Computed values

1. AuBiO2 [C2/m]: DFT-HSE06 Debye characteristic temperature from elastic data 175.6 K
2. Cu2CaSiS4 [I-42m]: DFT-PBEsol Debye characteristic temperature from elastic data 266.4 K
3. Cu3Ir [I4/mmm]: DFT-HSE06 Debye characteristic temperature from elastic data 303.1 K
4. TiNb2Mo3 [Cmm2]: DFT-HSE06 Debye characteristic temperature from elastic data 337.9 K
5. KLiSe [Pnma]: PET-OMAD-S (machine-learned potential) Debye characteristic temperature from elastic data 269.4 K
6. VMn2 [I4/mmm]: HISS Debye characteristic temperature from elastic data 698.0 K
7. LuZnPO [R-3m]: DFT-PBEsol Debye characteristic temperature from elastic data 377.4 K
8. Sr2SnSiGe [Pm]: DFT-HSE06 Debye characteristic temperature from elastic data 246.8 K
9. Rh2ZnSi [P4/mmm]: DFT-HSE06 Debye characteristic temperature from elastic data 404.3 K
10. Mo2In3Sb [Fmm2]: DFT-HSE06 Debye characteristic temperature from elastic data 322.1 K
11. Mg2AgInS4 [Cm]: DFT-PBEsol Debye characteristic temperature from elastic data 247.9 K
12. Hf3TiCN3 [Immm]: DFT-PBEsol Debye characteristic temperature from elastic data 584.2 K
13. GeSi3 [P-3m1]: DFT-PBEsol Debye characteristic temperature from elastic data 518.3 K
14. YSc2InN4 [Cmmm]: DFT-HSE06 Debye characteristic temperature from elastic data 660.8 K
15. Bi2InTe4Cl [C2/m]: DFT-PBEsol Debye characteristic temperature from elastic data 135.6 K
16. KAlS2 [R-3m]: SOGGA Debye characteristic temperature from elastic data 446.7 K
17. Al3P2As [Imm2]: GFN1-xTB (tight binding) Debye characteristic temperature from elastic data 423.5 K
18. GaAl4As5 [I-4m2]: PET-OMAD-S+D3(BJ) (machine-learned potential) Debye characteristic temperature from elastic data 351.9 K
19. FrK3F4 [Cmmm]: DFT-PBEsol Debye characteristic temperature from elastic data 227.8 K
20. Sr3Ag2Cd2P4 [P-3m1]: DFT-r2SCAN Debye characteristic temperature from elastic data 309.9 K
21. Ti7Cr [Cmmm]: DFT-PBEsol Debye characteristic temperature from elastic data 375.8 K
22. Mg2AgZnHg2 [C2/m]: PET-MAD-S 1.6 (machine-learned potential) Debye characteristic temperature from elastic data 170.8 K
23. Cr2In [I4/mmm]: DFT-PBEsol Debye characteristic temperature from elastic data 441.2 K
24. Cd2MgSTe2 [P3m1]: DFT-PBEsol Debye characteristic temperature from elastic data 178.8 K
25. Mg4Cd3O7 [I4/mmm]: DFT-PBEsol Debye characteristic temperature from elastic data 517.1 K
26. CuAuAl2O4 [P-6m2], (1+1) SL: GAM Debye characteristic temperature from elastic data 466.3 K
27. Sc3AlSi2 [Immm]: optPBE-vdW Debye characteristic temperature from elastic data 539.2 K
28. CuInSn [P42/mmc]: PET-OMat-S (machine-learned potential) Debye characteristic temperature from elastic data 187.9 K
29. AgCuSc2S4 [I-42m]: DFT-r2SCAN Debye characteristic temperature from elastic data 227.5 K
30. NaLiSn2I6 [R3]: DFT-HSE06 Debye characteristic temperature from elastic data 97.43 K
31. BaPt2P4 [Immm]: DFT-PBEsol Debye characteristic temperature from elastic data 290.7 K
32. NaHfS2 [R-3m]: DFT-HSE06 Debye characteristic temperature from elastic data 333.1 K